Simulation summary

Compound; Symmetry; Case; Theory; Remark; Result
AuAg₂TlTe₂; #12; -; r2SCAN+rVV10; -; net magnetic moment μ 0.00 μB per atom
TaCaNa₃O₅; #2; -; r2SCAN meta-GGA; -; average volume per atom 12.5 Å3/atom
Gd₄K₆O₉; #12; Oᵢ center; r2SCAN meta-GGA; -; "binding energy of a single interstitial O atom 0.06 eV; partial atomic volume of a single added O atom 31.1 Å^3; change in total magnetization of the cell upon insertion of one O atom 0.00 Bohr magnetons"
TlBiW2O8; C2/c; Nb on W's site; the study of a defect (r2SCAN, against HSE06's band edges); -; "photon energy at the acceptor emission maximum 1.66 eV; classical barrier for nonradiative carrier capture 0.53 eV"
CuPbI₃; #164; -; HSE06 hybrid DFT; -; computed direct band gap 2.68 eV
Cs₂I₂O₃; #160; -; r2SCAN+rVV10; -; average volume per atom 29.6 Å3/atom
TbScAl4; R-3m; -; r2SCAN meta-GGA; 4f levels left out; computed energy band gap 0.00 eV
SnSe with 30% SnS, doped with 10^19.83 cm⁻³ Na, grown at 700 °C with anion share 1; -; -; VASP (PBEsol with hybrid band edges); -; "log₁₀ of the hole density in cm⁻³ 19.96; base-10 logarithm of the compensating charge per cubic centimeter 15.83; solid solubility as log10(atoms/cm³) 20.47; chemical-potential supersaturation -0.275 eV"